Simulation summary

Sc3ZrGe2C2 [P3m1] / optB88-vdW / density of states within about 0.4 eV of the Fermi energy: 0.295 states/eV per atom
ordered Hf0.5Ti1.5Ge [Fmm2] / r2SCAN / density of states within about 0.4 eV of the Fermi energy: 0.908 states/eV per atom / GH: 66.17 GPa / E_Hill: 170.7 GPa / Poisson's ratio (Voigt–Reuss–Hill average): 0.290 / longitudinal sound velocity vl (polycrystalline): 5.416 km s⁻¹ / polycrystalline transverse sound velocity: 2.946 km s⁻¹
HfZr2Ru3 [P4/mmm], Y_{Hf} center, 1 in 4 / PBEsol / density of states within about 0.4 eV of the Fermi energy: 0.312 states/eV per atom
SrMg6In6 [C2/m] / r2SCAN+D3(BJ) / density of states within about 0.4 eV of the Fermi energy: 0.348 states/eV per atom
Ti5Sn2 [C2/m], Sc_{Ti} center (site 1 of 3), 1 in 20 / HISS / density of states within about 0.4 eV of the Fermi energy: 0.531 states/eV per atom
Hf6CuGa2 [P-62m] / HSE06 / density of states within about 0.4 eV of the Fermi energy: 0.605 states/eV per atom
Nb3Ni [Pm-3n], neutral Nb_{Ni} center, 32-atom cell / r2SCAN / density of states within about 0.4 eV of the Fermi energy: 1.014 states/eV per atom
Hf4GaC2Se [P-6m2], Si_{Ga} center, 1 in 4 / PBEsol / density of states within about 0.4 eV of the Fermi energy: 0.246 states/eV per atom
B2 RuSi, Re_{Si} center, 1 in 16 / HSE06 / density of states within about 0.4 eV of the Fermi energy: 0.123 states/eV per atom / spin polarization P close to the Fermi level: 1.66 % / net spin magnetization integrated over the cell: 2.463 μ_B / largest atomic spin magnetic moment: 1.657 μ_B
Ba3CaAu [Pm-3m], neutral Ba_{i} center, 35-atom cell / MS-B86bl (remark: doubtful: a label or description may not fit the structure that was computed) / density of states within about 0.4 eV of the Fermi energy: 1.244 states/eV per atom
Ga6AlSn [P4/mmm] / PBEsol+D3(BJ) (remark: doubtful) / density of states within about 0.4 eV of the Fermi energy: 0.476 states/eV per atom
BaScV2O8 [P-3m1], neutral Ba interstitial, 36-atom cell / r2SCAN+rVV10 / density of states within about 0.4 eV of the Fermi energy: 0.469 states/eV per atom / spin polarization P close to the Fermi level: -18.17 % / net spin magnetization integrated over the cell: 0.954 μ_B / largest atomic spin magnetic moment: 0.107 μ_B
Sn3Ge7Si2 [P3m1], neutral V_{Ge} center (site 2 of 7), 36-atom cell / HSE06 / density of states within about 0.4 eV of the Fermi energy: 0.182 states/eV per atom
Ag2ZnGeTe4 [I-42m], I_{Te} center, 1 in 16 / r2SCAN / density of states within about 0.4 eV of the Fermi energy: 0.183 states/eV per atom
Ta2Re4W [C2/m] / BEEF-vdW / density of states within about 0.4 eV of the Fermi energy: 0.674 states/eV per atom
VCrIr6 [P-6m2], Co_{Ir} center (site 2 of 2), 1 in 18 / r2SCAN / density of states within about 0.4 eV of the Fermi energy: 0.648 states/eV per atom
RuIr3Co3 [P63/m], neutral V_{Ir} center, 28-atom cell / HSE06 / density of states within about 0.4 eV of the Fermi energy: 0.485 states/eV per atom / spin polarization P close to the Fermi level: 1.29 % / largest atomic spin magnetic moment: 2.302 μ_B
UReB4 [Cmmm], Hf substituting for U, 1 in 4 / r2SCAN / density of states within about 0.4 eV of the Fermi energy: 0.545 states/eV per atom
ordered Sn1.25Si0.75GeC [Cm] / r2SCAN / density of states within about 0.4 eV of the Fermi energy: 0.062 states/eV per atom / mixing energy relative to Si2CGe and Sn2CGe in the Pmc21 structure: -32.94 meV atom⁻¹
Ag2Cr3TaS8 [R-3m] / AM05 / density of states within about 0.4 eV of the Fermi energy: 0.284 states/eV per atom / spin polarization P close to the Fermi level: 47.05 % / largest atomic spin magnetic moment: 2.779 μ_B
NiAl8 [I4/mmm], neutral Al vacancy (next to 11 Al and 1 Ni), 27-atom cell / r2SCAN / density of states within about 0.4 eV of the Fermi energy: 0.431 states/eV per atom
ordered Zr0.8Ti0.2C [R-3m], neutral N_{i} center, 30-atom cell / r2SCAN+SOC / density of states within about 0.4 eV of the Fermi energy: 0.162 states/eV per atom
Nb2Mn3Ge [P63/mmc], Bi_{Ge} center, 25% Bi / r2SCAN / density of states within about 0.4 eV of the Fermi energy: 0.831 states/eV per atom / spin polarization P close to the Fermi level: -5.13 % / net spin magnetization integrated over the cell: 20.45 μ_B / largest atomic spin magnetic moment: 2.315 μ_B
Y5ScCu4 [P4/mmm], neutral Sc_{Cu} center (site 1 of 2), 40-atom cell / LDA / density of states within about 0.4 eV of the Fermi energy: 1.074 states/eV per atom
LaFe [P63/mmc] / PBEsol / density of states within about 0.4 eV of the Fermi energy: 1.230 states/eV per atom / spin polarization P close to the Fermi level: -5.56 % / largest atomic spin magnetic moment: 1.156 μ_B
PdNi2B [Cmcm], Cl_{B} center, 1 in 6 / HSE12s (remark: doubtful: it relaxed to a cell whose proportions differ from the given one's by over 8%) / density of states within about 0.4 eV of the Fermi energy: 0.350 states/eV per atom
Ca2Ag3Ga4Al [P-4m2] / PBEsol / density of states within about 0.4 eV of the Fermi energy: 0.415 states/eV per atom
Sc6Sn2S [P-3m1] / r2SCAN / density of states within about 0.4 eV of the Fermi energy: 1.001 states/eV per atom
ordered PtSSe0.5Te0.5 [Cm], Bi_{Pt} center (next to 1 S, 2 Se and 3 Te), 1 in 12 / optB88-vdW / density of states within about 0.4 eV of the Fermi energy: 0.231 states/eV per atom
Pt7Al [Fm-3m], Hg_{Al} center, 1 in 4 / PBEsol / density of states within about 0.4 eV of the Fermi energy: 0.983 states/eV per atom
Nb3Cr [Fm-3m] / AM05 / density of states within about 0.4 eV of the Fermi energy: 1.248 states/eV per atom
Ti2TaRu6Al3 [P-3m1], neutral V_{Ru} center (next to 4 Al and 4 Ti), 36-atom cell / LDA / density of states within about 0.4 eV of the Fermi energy: 0.609 states/eV per atom